Computed values

## Cs2AcNpSe4 in No. 10
r²SCAN+rVV10 results
mean Bader charge on cesium atoms: 0.77 e
mean Bader charge on actinium atoms: 1.99 e
mean Bader charge on neptunium atoms: 1.82 e
mean Bader charge on selenium atoms: -1.34 e

## Li3Tc2O6 in No. 12
r2SCAN meta-GGA results
mean Bader charge on lithium atoms: 0.90 e
mean Bader charge on technetium atoms: 2.08 e
mean Bader charge on oxygen atoms: -1.14 e

## Sc2Ti4Al3C3 in No. 15
r2SCAN meta-GGA results
mean Bader charge on scandium atoms: 1.63 e
mean Bader charge on titanium atoms: 1.44 e
mean Bader charge on aluminum atoms: -0.94 e
mean Bader charge on carbon atoms: -2.07 e

## La2Ir4Ga3Sn in No. 115
r2SCAN meta-GGA results
mean Bader charge on lanthanum atoms: 1.67 e
mean Bader charge on iridium atoms: -1.30 e
mean Bader charge on gallium atoms: 0.43 e
mean Bader charge on tin atoms: 0.56 e

## Mn5Fe5C4 in No. 1
r2SCAN meta-GGA results
mean Bader charge on manganese atoms: 0.71 e
mean Bader charge on iron atoms: 0.42 e
mean Bader charge on carbon atoms: -1.41 e

## LaZn2Sn2 in No. 139
r2SCAN meta-GGA results
mean Bader charge on lanthanum atoms: 1.50 e
mean Bader charge on zinc atoms: -0.24 e
mean Bader charge on tin atoms: -0.52 e

## BaMg6In6 in No. 71
r2SCAN meta-GGA results
mean Bader charge on barium atoms: 1.12 e
mean Bader charge on magnesium atoms: 1.34 e
mean Bader charge on indium atoms: -1.53 e

## ScNbPt6 in No. 123
r2SCAN meta-GGA results
mean Bader charge on scandium atoms: 1.73 e
mean Bader charge on niobium atoms: 1.74 e
mean Bader charge on platinum atoms: -0.58 e

## K2AgMoBr6 in No. 166
r²SCAN+U+rVV10 results
mean Bader charge on potassium atoms: 0.89 e
mean Bader charge on silver atoms: 0.54 e
mean Bader charge on molybdenum atoms: 1.51 e
mean Bader charge on bromine atoms: -0.64 e

## Pd3Ag3Au2 in Pmmm
r2SCAN meta-GGA results
mean Bader charge on palladium atoms: -0.05 e
mean Bader charge on silver atoms: 0.20 e
mean Bader charge on gold atoms: -0.23 e

## FePd6Ag3 in No. 11
r2SCAN meta-GGA results
mean Bader charge on iron atoms: 0.85 e
mean Bader charge on palladium atoms: -0.20 e
mean Bader charge on silver atoms: 0.12 e

## Li2La2Ti3O10 in No. 139
r2SCAN meta-GGA results
mean Bader charge on lithium atoms: 0.90 e
mean Bader charge on lanthanum atoms: 2.18 e
mean Bader charge on titanium atoms: 2.32 e
mean Bader charge on oxygen atoms: -1.31 e